hybrid DFT (HSE06) predicts that a neutral Ba vacancy (VBa) in double perovskite Ba2LuBiO6 (30-atom supercell, elemental reference states) (remark: doubtful: it includes the strain energy of another functional's geometry) has an energy of formation of 10.7 eV.

SevenNet-l3i5 (machine-learned potential) gives a neutral vanadium-on-P antisite defect (9-fold site) in VNiP in P-62m, no. 189 (27-atom supercell, elemental reference states) an energy of formation of 2.1 eV.

r²SCAN+SOC predicts that a neutral Ba vacancy (VBa) in BaCa3Pd in Pm-3m, no. 221 (40-atom supercell, elemental reference states) (remark: doubtful: it includes the strain energy of another functional's geometry) has an energy of formation of 1.0 eV.

PET-OMat-S (machine-learned potential) predicts that a neutral C vacancy (VC) in Zr3AlCN in P-3m1, no. 164 (36-atom supercell, elemental reference states) has an energy of formation of 2.4 eV.

SCAN+rVV10 predicts that a neutral Y-on-Ru antisite defect (YRu) in YRuSi in P4/nmm, no. 129 (24-atom supercell, elemental reference states) (remark: doubtful: it includes the strain energy of another functional's geometry) has an energy of formation of 3.1 eV.

DFT (PBEsol) gives a neutral Mo vacancy (Vac_Mo) in V2MoB6 in P6/mmm, no. 191 (54-atom supercell, elemental reference states) an energy of formation of 0.8 eV.

PET-OMat-S (machine-learned potential) gives a neutral Al-on-Ag antisite (site 3 of 3) in Ag5Al in P4/mmm (24-atom cell, Ag-rich) an energy of formation of 0.0 eV.

WC gives a neutral C interstitial in MgCu6Al in P-6m2 (24-atom cell, from the pure elements) (remark: doubtful: it includes the strain energy of another functional's geometry) an energy of formation of 2.4 eV.

DFT-LDA predicts that a neutral vanadium vacancy (Vac_V) (8-fold site) in V5P3 in P6_3/mcm, no. 193 (P-rich environment, 32 atoms per supercell) (remark: doubtful: it includes the strain energy of another functional's geometry) has an energy of formation of 0.2 eV.

MACE-MPA-0+D3(BJ) (machine-learned potential) predicts that neutral H in an interstitial position (H_i) in Ga9NAs8 in P31m, no. 157 (36-atom supercell, elemental reference states) has an energy of formation of 0.3 eV.

DFT (r2SCAN) predicts that a neutral S vacancy (VS) (site 2 of 2) in a sheet of Pt3TeS4Se (36-atom supercell, elemental reference states) has an energy of formation of 2.0 eV.

DFT (PBEsol) gives a neutral Rh-on-Au antisite in NbRhAu in I4mm (27-atom cell, from the pure elements) an energy of formation of -0.1 eV.